Computed values

non-crystalline SiO$_2$ carrying 4.1 OH per nm² of surface, adsorbed product of the step O-H* + O-AlMe2* → (O)2AlMe* + CH4 (earlier: AlMe3 monomer binds at O-H and loses Me as CH4), coverage 0.69 per nm² by r²SCAN on r²SCAN+rVV10 geometries (remark: one small patch, and a learned potential made the glass; the surface is metastable, as it has a lower form; the product may have lower forms) => shift of the vacuum level by the adsorbate (relative to the adsorbate-free surface) -0.32 eV
adsorbate-free Si(100) with buckled Si-Si dimers in a p(2×2) arrangement, reacted HI (split into I (on Si) and H (on Si)), coverage 0.85 per nm² by r²SCAN on r²SCAN+rVV10 geometries (remark: other products may be lower) => shift of the vacuum level by the adsorbate (relative to the adsorbate-free surface) 0.03 eV
clean α-Al$_2$O$_3$(0001) slab, intact adsorbed WF6, coverage 0.73 per nm² by r²SCAN on r²SCAN+rVV10 geometries (remark: partly dissociated, with a bond stretched by over 18%; at best metastable, as a reacted form is lower; a bond of the surface opens) => shift of the vacuum level by the adsorbate (relative to the adsorbate-free surface) 0.67 eV